Simulation summary

PBEsol gives LiBC5 [Amm2] a DOS within ~0.2 eV of E_F of 0.023 states/eV per atom.

r2SCAN+D3(BJ) predicts that NaZnSb [P4/nmm] has a DOS within ~0.2 eV of E_F of 0.084 states/eV per atom.

PBE gives BaSi [Cmcm] a DOS within ~0.2 eV of E_F of 0.334 states/eV per atom and a mean Fermi velocity ⟨v_F⟩ of 2.873 10⁵ m/s.

r2SCAN+rVV10 gives the (100) face of CaPd2As2 [I4/mmm] (film thickness 4.3 Å) (remark: doubtful) a DOS within ~0.2 eV of E_F of 0.403 states/eV per atom.

LDA gives the (110) surface of Co2ZnGe [Fm-3m] (6.0 Å film) a DOS within ~0.2 eV of E_F of 0.920 states/eV per atom.

PBEsol predicts that a (100) film of Li2AgCd (about 11 Å thick ({110} on the underlying cubic axes), with Mg for the outermost Ag) (remark: doubtful) has a DOS within ~0.2 eV of E_F of 0.406 states/eV per atom.

r2SCAN predicts that TiMoSi2 [Pmn2_1] has a DOS within ~0.2 eV of E_F of 0.439 states/eV per atom.

PBE gives the (11-20) face of TiSnSe [P3m1] (film thickness 8.4 Å) a DOS within ~0.2 eV of E_F of 0.836 states/eV per atom.

PBEsol gives a (110)-cut slab of TiNbRu2 (slab thickness of about 9 Å) (remark: doubtful) a DOS within ~0.2 eV of E_F of 0.763 states/eV per atom.

LDA predicts that α-SnO [P4/nmm] has a DOS within ~0.2 eV of E_F of 0.054 states/eV per atom.

r2SCAN gives the (010) face of WNbO4 [Cmmm] (film thickness 10.6 Å) a DOS within ~0.2 eV of E_F of 0.434 states/eV per atom.

LDA predicts that a (110)-cut slab of ScN (thickness ~10 Å, Ta replacing the outermost Sc atoms) has a DOS within ~0.2 eV of E_F of 0.481 states/eV per atom.

PBE gives a (111)-cut slab of ZrIr3 (thickness ~9 Å, Cd replacing the outermost Ir atoms) a DOS within ~0.2 eV of E_F of 0.530 states/eV per atom.

PW91 predicts that the (010) surface of WMo [Cmmm] (6.7 Å film) (remark: doubtful) has a DOS within ~0.2 eV of E_F of 0.874 states/eV per atom.

vdW-DF-cx gives the (110) surface of B2 NiMn [Pm-3m] (10.3 Å film) a DOS within ~0.2 eV of E_F of 0.632 states/eV per atom, a spin polarisation in the vicinity of the Fermi level of -26.47 % and a largest local spin magnetic moment μ_spin of 3.736 μ_B.

PBEsol predicts that the (001) face of AuO2 [I4_1/amd] (film thickness 7.1 Å) has a DOS within ~0.2 eV of E_F of 1.099 states/eV per atom.